{"formula": "amorphous HfO2 film surface with an areal OH density of 6.7/nm²", "case": "reaction O-H* + Hf(MeCp)2Me2 → O-Hf(MeCp)2Me* + CH4 (Hf(MeCp)2Me2 = dimethylbis(methylcyclopentadienyl)hafnium) at a full inhibitor layer of acetylacetone (enol) (bound by Hacac + OH* → C5H7O2* + H2O; 3.3 per nm²), 1.19 nm² cell, gas at 10 Pa", "xc": "transition-state theory on HSE06-D3(BJ)//r2SCAN+rVV10", "remark": "not checked against measurements; from a constrained structure, not a true saddle; one patch of a glass that a learned potential made; the final products' energy is unknown; with estimated vibrations", "base-10 logarithm of the per-site net rate in s⁻¹ at 150 °C, assuming no competing reactions": -39.2, "base-10 logarithm of the per-site net rate in s⁻¹ at 250 °C, assuming no competing reactions": -32.3, "base-10 logarithm of the per-site net rate in s⁻¹ at 350 °C, assuming no competing reactions": -27.6}